Simulation summary

compound, case, method, remark, result
β-Si3N4(0001) with 6.0 × 10¹⁴ NH2/cm² and 6.0 × 10¹⁴ NH/cm², "etch step (*N)2(*NH)Si(OH) + HF(g) + H2O(g) → (*N)2SiF(OH)···*NH2 + H2O(g) (HF adding across the Si-N back bond (to *NH), with H2O as the proton's relay), 1.50 nm² surface cell", rev-vdW-DF2//r²SCAN+rVV10, not checked against measurements; a proton is already shared or passed in the adsorbed state, E(slab with both reactants co-adsorbed) − E(slab) − ΣE(isolated molecules) -1.32 eV
α-cristobalite SiO2(101) with 4.9 single silanols per nm², "etch step (*CH2)(*O)2SiF + HF(g) + NH3(g) → (*O)2SiF2 + *CH3 + NH3(g) (HF breaking the Si-C back bond, with NH3 as the proton's relay; CH2 in place of one of the site's O neighbours), 1.63 nm² cell", ωB97M-V//r²SCAN+rVV10, not checked against measurements, "initial-state coadsorption energy E_coads for both molecules (negative values indicate binding) -1.40 eV; energy of reaction between the separated reactants and the separated products -0.54 eV; ΔE_rxn (separated reactants → adsorbed products, before desorption) -1.06 eV; ΔE_des of the gaseous product 0.52 eV"